{"compound": "surface reaction CCHCCHC_ads → CCHC_ads + CHC_ads over Ru(0001)", "method": "harmonic transition-state theory on r2SCAN+rVV10//rev-vdW-DF2", "remark": "the same calculation in rev-vdW-DF2 missed its lab check on barriers", "log10 of the forward rate constant in s⁻¹ (200 °C)": 1.4, "log10 of the forward rate constant in s⁻¹ (300 °C)": 3.6, "log10 of the forward rate constant in s⁻¹ (400 °C)": 5.1, "log10 of the backward rate constant in s⁻¹ (300 °C, per site at unit coverages)": 2.9}
{"compound": "the reaction MoOCl2* → MoOCl* + Cl* on Mo(110)", "method": "harmonic transition-state theory on rev-vdW-DF2", "remark": "this method missed its lab check on barriers", "log10 of the forward rate constant in s⁻¹ (200 °C)": 11.1, "log10 of the forward rate constant in s⁻¹ (300 °C)": 11.4, "log10 of the forward rate constant in s⁻¹ (400 °C)": 11.5, "log10 of the backward rate constant in s⁻¹ (300 °C, per site at unit coverages)": 5.8}
{"compound": "reaction cyclo[C(CH3)CH2CH2CHCH]* → MeCpH* + H* on Al/Sc-terminated Al3Sc(111)", "system": "MeCpH: 1-methylcyclopentadiene", "method": "harmonic transition-state theory on optB88-vdW//rev-vdW-DF2", "remark": "the same calculation in rev-vdW-DF2 missed its lab check on barriers", "log10 of the forward rate constant in s⁻¹ (200 °C)": 7.0, "log10 of the forward rate constant in s⁻¹ (300 °C)": 8.2, "log10 of the forward rate constant in s⁻¹ (400 °C)": 9.0, "log10 of the backward rate constant in s⁻¹ (300 °C, per site at unit coverages)": 6.4}
{"compound": "the reaction Ir(CH2CHCH)* → Ir* + CH2CHCH* on Ir(211)", "method": "harmonic transition-state theory on optB88-vdW//rev-vdW-DF2", "remark": "the same calculation in rev-vdW-DF2 missed its lab check on barriers", "log10 of the forward rate constant in s⁻¹ (200 °C)": 5.1, "log10 of the forward rate constant in s⁻¹ (300 °C)": 6.5, "log10 of the forward rate constant in s⁻¹ (400 °C)": 7.5, "log10 of the backward rate constant in s⁻¹ (300 °C, per site at unit coverages)": 7.3}
{"compound": "the reaction Ti(CH3)Cl3* → TiCl3* + CH3* on N/Ti-terminated TiN(100)", "method": "harmonic transition-state theory on rev-vdW-DF2", "remark": "this method missed its lab check on barriers", "log10 of the forward rate constant in s⁻¹ (200 °C)": -2.3, "log10 of the forward rate constant in s⁻¹ (300 °C)": 0.5, "log10 of the forward rate constant in s⁻¹ (400 °C)": 2.4, "log10 of the backward rate constant in s⁻¹ (300 °C, per site at unit coverages)": 7.6, "log10 of the reaction probability per collision from the gas (300 °C)": 0.0}
{"compound": "the reaction Cu(acac)2* → Cu(CH3C(O)CHC(CH2)O)(acac)* + H* on Al-terminated θ-CuAl2(001) precovered with 2.7 C2H5 per nm²", "system": "1.83 nm² cell, acac: acetylacetonate", "method": "harmonic transition-state theory on rev-vdW-DF2", "remark": "this method missed its lab check on clean surfaces' barriers; the surface itself rearranges; a bond is so stretched that an adsorbate may be little more than its pieces; it may split as it lands; may be too fast, as any rise to the separated fragments isn't counted", "log10 of the forward rate constant in s⁻¹ (200 °C)": 5.1, "log10 of the forward rate constant in s⁻¹ (300 °C)": 6.5, "log10 of the forward rate constant in s⁻¹ (400 °C)": 7.4}
{"compound": "the reaction CHCHCHC* → CCHCHC* + H* on Rh(111)", "method": "harmonic transition-state theory on rev-vdW-DF2", "remark": "this method missed its lab check on barriers", "log10 of the forward rate constant in s⁻¹ (200 °C)": 10.8, "log10 of the forward rate constant in s⁻¹ (300 °C)": 11.2, "log10 of the forward rate constant in s⁻¹ (400 °C)": 11.5, "log10 of the backward rate constant in s⁻¹ (300 °C, per site at unit coverages)": 8.2}
{"compound": "bond scission in SiH2Cl2* yielding SiH2Cl* + Cl* on Si-terminated HfSi(210) (axes chosen so that b < c < a)", "method": "harmonic transition-state theory on r2SCAN+rVV10//rev-vdW-DF2", "remark": "the same calculation in rev-vdW-DF2 missed its lab check on barriers; it probably has a faster way to split", "log10 of the forward rate constant in s⁻¹ (200 °C)": 11.0, "log10 of the forward rate constant in s⁻¹ (300 °C)": 11.3, "log10 of the forward rate constant in s⁻¹ (400 °C)": 11.5, "log10 of the backward rate constant in s⁻¹ (300 °C, per site at unit coverages)": 6.2, "log10 of the reaction probability per collision from the gas (300 °C)": 0.0}
{"compound": "surface reaction SiH(CH3)3_ads → SiH(CH3)2_ads + CH3_ads over Ni(111)", "method": "harmonic transition-state theory on RPBE//rev-vdW-DF2", "remark": "it probably has a faster way to split; the reactant is unbound in this method, so this means little", "log10 of the forward rate constant in s⁻¹ (200 °C)": -7.5, "log10 of the forward rate constant in s⁻¹ (300 °C)": -4.2, "log10 of the forward rate constant in s⁻¹ (400 °C)": -2.0}
{"compound": "the reaction TiCl4* + Si* → TiCl3* + SiCl* on Si/Ti-terminated C54-TiSi2(131) (axes a < b < c)", "method": "harmonic transition-state theory on rev-vdW-DF2", "remark": "this method missed its lab check on barriers; the barrier may be too low, as DFT didn't follow the whole path", "log10 of the forward rate constant in s⁻¹ (200 °C, per site at unit coverages)": 3.0, "log10 of the forward rate constant in s⁻¹ (300 °C, per site at unit coverages)": 4.7, "log10 of the forward rate constant in s⁻¹ (400 °C, per site at unit coverages)": 5.9, "log10 of the backward rate constant in s⁻¹ (300 °C, per site at unit coverages)": 4.1}
{"compound": "CH2CHCC* → CHCHCC* + H* on Al/Co-terminated CoAl(110)", "method": "harmonic transition-state theory on optB88-vdW//rev-vdW-DF2", "remark": "the same calculation in rev-vdW-DF2 missed its lab check on barriers", "log10 of the forward rate constant in s⁻¹ (200 °C)": 11.7, "log10 of the forward rate constant in s⁻¹ (300 °C)": 12.0, "log10 of the forward rate constant in s⁻¹ (400 °C)": 12.2, "log10 of the backward rate constant in s⁻¹ (300 °C, per site at unit coverages)": 7.3}